DFT-HSE06 gives an In dangling bond (backed by two P and one O) near the interface of HfO2 on In-terminated InP(001) (1.0 Å into the InP from interface 2, the lower cation-terminated (001) face of InP against HfO2) (remark: one site in one model; shallow levels aren't counted) a stable charge state across the InP band gap of 1 e.